First-principles data

When Al17Au3La5 in I4mm, tetragonal is calculated with r²SCAN, the N(E_F) is 0.27 per eV per atom.
We ran r²SCAN on Sc6SbAs5 in C2/m and found that its N(E_F) is 0.12 per eV per atom.